{"compound": "amorphous HfO₂ with 6.7 OH/nm²", "system": "reaction O-H* + Hf(NMe2)4 → O-Hf(NMe2)3* + HNMe2 (Hf(NMe2)4 = tetrakis(dimethylamido)hafnium) at a full inhibitor layer of chlorotrimethylsilane (bound by SiMe3Cl + H* → SiC3H9* + HCl; 2.5 per nm²), 1.19 nm² cell, gas at 10 Pa", "method": "transition-state theory on rev-vdW-DF2//r²SCAN+rVV10", "remark": "not checked against measurements; a surface atom is drawn up, over an unknown barrier; from a constrained structure, not a true saddle; one patch of a glass that a learned potential made; the true top may be higher; with estimated vibrations", "log10(r_net / s⁻¹) per site at 150 °C, competing reactions neglected": -16.3, "log10(r_net / s⁻¹) per site at 250 °C, competing reactions neglected": -14.2, "log10(r_net / s⁻¹) per site at 350 °C, competing reactions neglected": -12.8}